Computed values

1. the reaction SiHI* → SiH* + I* on Si-terminated tetragonal MoSi2(112): optB88-vdW//rev-vdW-DF2 (remark: the same calculation in rev-vdW-DF2 missed its lab check; the surface itself rearranges) forward activation barrier from the adsorbed reactant 0.20 eV
2. amorphous indium zinc oxide with an atomic In:Zn ratio of 1:1, O atom (neighbours Zn at 2.02 Å (which has 4 O), In at 2.11 Å (6 O), In at 2.14 Å (6 O), In at 2.19 Å (6 O)), defect-free, quenched sample 3, 1 eV broadening, energy scale calibrated to ZnO's measured peak: r2SCAN with half a core hole (remark: such values missed their lab check; a learned potential made the glass) onset energy of the oxygen K-edge NEXAFS spectrum at the 0.25 Mb level 531.44 eV, spectral centroid E_c of the oxygen K-edge absorption in the range 528 to 548 eV 538.56 eV, position of the only O K-edge absorption peak 538.0 eV